{"formula": "ZrTi5C3", "sg": "C2/m", "xc": "r2SCAN", "density [g/cm³]": 4.88, "energy above competing phases [meV/atom]": 71, "cohesive energy [eV/atom]": 6.45, "states at Fermi level [per eV per atom]": 0.60}
{"formula": "Ba2RuTaO6", "sg": "Fm-3m", "xc": "r2SCAN", "density [g/cm³]": 8.14, "energy above competing phases [meV/atom]": 18, "cohesive energy [eV/atom]": 6.28}
{"formula": "Mg5B4", "sg": "Immm", "xc": "r2SCAN", "density [g/cm³]": 2.25, "energy above competing phases [meV/atom]": 102, "cohesive energy [eV/atom]": 3.72, "states at Fermi level [per eV per atom]": 0.19}
{"formula": "LaCu3O2(CO3)", "sg": "Pcca", "xc": "r2SCAN+rVV10", "density [g/cm³]": 5.25, "energy above competing phases [meV/atom]": 89, "cohesive energy [eV/atom]": 5.49}
{"formula": "CsLiMg3Co8Si16O40F8", "sg": "C2/m", "xc": "r2SCAN+U+rVV10", "density [g/cm³]": 3.26, "energy above competing phases [meV/atom]": 9}
{"formula": "AuScHfO5", "sg": "P2_1", "xc": "r2SCAN", "density [g/cm³]": 8.51, "cohesive energy [eV/atom]": 6.16}
{"formula": "CoWO3(CO3)", "sg": "R3", "xc": "r2SCAN+U+rVV10", "density [g/cm³]": 6.19, "energy above competing phases [meV/atom]": 140}
{"formula": "CoNiPd2", "sg": "P4/mmm", "xc": "r2SCAN", "density [g/cm³]": 10.57, "energy above competing phases [meV/atom]": 74, "cohesive energy [eV/atom]": 4.35, "states at Fermi level [per eV per atom]": 1.20}
{"formula": "Ba3InBi3", "sg": "Cmcm", "case": "nonmagnetic calculation", "xc": "r2SCAN", "density [g/cm³]": 6.33, "cohesive energy [eV/atom]": 3.17}
{"formula": "Zr2CO2", "sg": "C2/m", "xc": "r2SCAN+rVV10", "density [g/cm³]": 5.95, "energy above competing phases [meV/atom]": 206, "cohesive energy [eV/atom]": 7.56}
{"formula": "ZrAuAl", "sg": "F-43m", "xc": "r2SCAN", "density [g/cm³]": 8.40, "energy above competing phases [meV/atom]": 28, "cohesive energy [eV/atom]": 4.90}
{"formula": "diphosphorus pentoxide", "sg": "C222_1", "xc": "r2SCAN", "density [g/cm³]": 2.40, "energy above competing phases [meV/atom]": 58, "cohesive energy [eV/atom]": 5.03, "expt.": "P4O10 (H-form, R3c): density = 2.3 g/cm³; P4O10 (phase not stated): cohesive energy = 6734.3 kJ/mol (enthalpy of atomisation at 298.15 K)"}
{"formula": "ScPS4", "sg": "C2/m", "xc": "r2SCAN+rVV10", "density [g/cm³]": 2.50, "energy above competing phases [meV/atom]": 14, "cohesive energy [eV/atom]": 4.42}
{"formula": "BaMgP2", "sg": "Pnma", "xc": "r2SCAN+rVV10", "density [g/cm³]": 3.59, "energy above competing phases [meV/atom]": 127, "cohesive energy [eV/atom]": 3.75}
{"formula": "LaSc3InN5", "sg": "P3", "xc": "r2SCAN", "density [g/cm³]": 5.51, "energy above competing phases [meV/atom]": 114, "cohesive energy [eV/atom]": 5.76, "states at Fermi level [per eV per atom]": 0.04}
{"formula": "K7Ti7SbTe13", "sg": "P1", "xc": "r2SCAN", "density [g/cm³]": 4.66, "energy above competing phases [meV/atom]": 42, "cohesive energy [eV/atom]": 3.52}